Formula & Case & Method & Remark & Length of the shortest zinc–fluorine bond [angstrom] & Longest Zn-F bond distance [angstrom] & Length of the shortest zinc–oxygen bond [angstrom] & Longest Zn-O bond distance [angstrom] & Zn–Cl bond length to the adsorbate [angstrom] \\
\hline
fluorinated wurtzite ZnO(10-10), with 11.9 F per nm² & surface Zn atom (bonded to 2 F and 2 O, and to Cl of the adsorbate; 1.2 Å below the adsorbate-free surface's top heavy atom) beside reacted AlCl3 (split into AlCl2 (on F and O) and Cl (on Zn)), coverage 0.75 per nm² & r2SCAN+rVV10 & the surface is metastable, as it has a lower form; other products may be lower & 1.91 & 2.05 & 2.05 & 2.23 & 2.27 \\